Calculated properties

| Crystal | Space group | experiment | Theory | Remark | Calculated band gap [eV] |
|---|---|---|---|---|---|
| cuprite (Cu$_2$O) | - | band gap 2.17 eV (300 K, direct) | DFT-HSE06 | - | 1.96 |
| Sn$_2$Te$_5$ | C2/m | - | HSE06 with spin-orbit coupling | - | 0.68 |
| AlFO$_4$Sr$_3$ | I4/mcm | - | DFT-HSE06 | - | 5.92 |
| hexagonal Rh6ErGe4 | No. 187 | - | DFT-r2SCAN | 4f levels left out | 0.00 |
| CdN$_4$Ti$_6$ | Cmcm | - | r²SCAN+rVV10 | - | 0.00 |
| FeMg$_{14}$O$_{32}$Si$_8$Sn | P$\bar{1}$ | - | r²SCANh | - | 2.92 |
| O$_5$Pb$_2$Te | C2/c | - | DD-r²SCANH with spin-orbit coupling | - | 3.77 |
| La12Mn3Al4Se28 | P1 | - | DFT-HSE06 | - | 0.70 |
| CdMg$_7$O$_{12}$Zn$_4$ | P3m1 | - | r²SCANh | - | 3.83 |
| GeInTe$_3$ | P$\bar{3}$1m | - | DFT-HSE06 | - | 1.05 |
| TaNbO4 | C2/m | - | DFT-HSE06 | - | 0.64 |
| La2MgGeO6 | R-3 | - | r²SCAN+rVV10 | - | 4.86 |